DFT results

formula & symmetry & theory & largest paramagnetic-state d-shell local moment at long times [Bohr magnetons] & largest equal-time local magnetic moment of any d shell [Bohr magnetons] & QP mass enhancement \\
\hline
Ca₂RhPt₃ & No. 166 & PBEsol+DMFT & 0.064 & 1.123 & 1.058 \\